compound & system & functional & remark & ⁷¹Ga quadrupolar coupling constant C_Q [MHz] \\
\hline
low-density a-InGaZnO4 (ρ = 5.24 g/cm³) & Ga atom (bonded to 4 O at 1.80 to 1.89 Å), defect-free, quenched sample 5 & LAK on r²SCAN geometries & such values missed their lab check; a learned potential made the glass & -14.7 \\